Computed values

| crystal | space group | method | log moment slope with log volume | hydrostatic bulk modulus [GPa] |
|---|---|---|---|---|
| Co2FeTa | P4/mmm, No. 123 | r2SCAN | 0.95 | 235 |
| Co7Ti5 | P-3m1, No. 164 | r2SCAN | 2.53 | 162 |
| FeMn3Zr2 | C2, No. 5 | r2SCAN | 1.55 | 88.5 |
| AlInTi2 | P4/mmm, No. 123 | r2SCAN | 11.4 | 107 |
| InCrTe4 | C2/m | r2SCAN+rVV10 | 0.65 | 46.3 |
| Pt6Ni2Co | Fmmm, No. 69 | r2SCAN | 0.35 | 242 |
| Ti12In3Ga | P4/mmm | r2SCAN | 0.80 | 102 |
| AlInPd2Ti2 | P-6m2, No. 187 | r2SCAN | 2.99 | 134 |